We ran r2SCAN on an O atom (bonded to 2 In and 2 Zn; 3.59 Å from the defect) at an O vacancy (charge 0; the missing O was bonded to 2 In and 1 Zn; nearest metals In at 1.2 Å, In at 2.1 Å, Zn at 2.2 Å, Zn at 3.1 Å and In at 3.4 Å) in amorphous In-Zn oxide (In:Zn = 5:1) (remark: such values missed their lab check; a learned potential made the glass) and found that its quadrupole coupling C_Q of ¹⁷O is 2.53 MHz and its field-gradient asymmetry η is 0.15.

We ran G0W0@ωB97X-D3(BJ)//ωB97X-D3(BJ) on gaseous HfCpMe2 (name: (cyclopentadienyl)dimethylhafnium) (remark: not checked against measurements) and found that its binding energy of occupied level 7 (counted from the highest, with levels of like energy grouped) is 13.4 eV, its binding energy of occupied level 8 (counted from the highest, with levels of like energy grouped) is 13.7 eV, its binding energy of occupied level 9 (counted from the highest, with levels of like energy grouped) is 14.0 eV, its binding energy of occupied level 10 (counted from the highest, with levels of like energy grouped) is 17.8 eV, its binding energy of occupied level 11 (counted from the highest, with levels of like energy grouped) is 18.2 eV and its binding energy of occupied level 12 (counted from the highest, with levels of like energy grouped) is 21.0 eV.

We ran r2SCAN ΔSCF on r2SCAN+rVV10 geometries on a Cl atom (bonded to 3 Cu of the surface; one of 2 alike) of the adsorbed product of the step SiH2Cl* → SiH2* + Cl* (earlier: SiH2Cl2 dissociates at its bond to Cl) on bare Cu(111) (coverage 1.14 per nm²) (remark: its lab check passed, but had no case like this; the product may have lower forms) and found that its core-level Cl 2p3/2 binding energy (from the Fermi level, calibrated to one measured line) is 198.24 eV.

When centrosymmetric orthorhombic (Pbcn) HfO2 with Ti dopants on 6.25% of the metal sites (film constrained in plane to the (001) net of the polar phase, biaxially strained by 0%, own lowest-energy orientation, alloy modeled by one Hf30Ti2O64 SQS) is calculated with r2SCAN+rVV10 (remark: not checked against measurements), the energy relative to the polar Pca21 film is 64.7 meV per formula unit.

When the midway stacking between AbBcBbA BcCaCcB and AbBcBbA CaAbAaC of a parallel WGe2N4 bilayer (stacking sequence read from the bottom up, capital letters denote anions) is calculated with r2SCAN+rVV10 (remark: not checked against measurements), the energy relative to AbBcBbA BcCaCcB stacking is 18.04 meV per unit cell and the interlayer spacing between the facing atomic planes is 2.939 Å.

When one H2O molecule in amorphous GeSe is calculated with transition-state theory on rev-vdW-DF2 on r2SCAN+rVV10 geometries (remark: not checked against measurements; a learned potential made the glass; uncertain by an order of magnitude or more; a real film may be far more permeable; in some cells a lower path may be missing, or what the saddle joins is unconfirmed, or the barrier is only a lower bound for its path), the log10 of the permeability in mol/(m s Pa) (dilute gas, 200 °C, median over 5 cells) is -24.2 and the log10 of the permeability in mol/(m s Pa) (dilute gas, 400 °C, median over 5 cells) is -21.5.

When an O atom (neighbours Ga at 1.86 Å (which has 4 O), Ga at 1.90 Å (3 O), In at 2.25 Å (6 O); 2.49 Å from the defect) at an O vacancy with one H 3.0 Å away (charge 0; as a hydroxyl; the missing O was bonded to 1 In and 2 Ga; the metals nearest to the vacant site are Ga at 1.4 Å, In at 1.7 Å, Ga at 1.7 Å, Ga at 3.3 Å and Ga at 3.4 Å) in amorphous multicomponent oxide with In, Ga and Zn cations in a mole ratio of 1:4:1 is calculated with LAK on r2SCAN geometries (remark: not checked against measurements; a learned potential made the glass; it may ionize in a larger cell), the isotropic ¹⁷O hyperfine coupling is -46.6 MHz, the principal ¹⁷O hyperfine value (smallest in size) is -41.3 MHz, the principal ¹⁷O hyperfine value (middle in size) is -42.2 MHz and the principal ¹⁷O hyperfine value (largest in size) is -56.4 MHz.

When gaseous CH2ClCH2Cl (name: 1,2-dichloroethane) is calculated with binary-encounter-Bethe (BEB) theory on G0W0 levels//ωB97X-D3(BJ) (remark: not checked against measurements), the total electron-impact ionization cross section at 100 eV is 11.7 Å², the total electron-impact ionization cross section at 200 eV is 9.13 Å², the total electron-impact ionization cross section at 500 eV is 5.26 Å² and the total electron-impact ionization cross section at 1000 eV is 3.16 Å².